Crystal & Space group & Case & Functional & Density of states within about 0.4 eV of the Fermi level [states/eV per atom] \\
\hline
PtPdNi2Si2 & P4mm & neutral Pd-on-Si antisite (next to 4 Ni, 4 Pd and 1 Pt), 24-atom cell & DFT (LDA) & 0.496 \\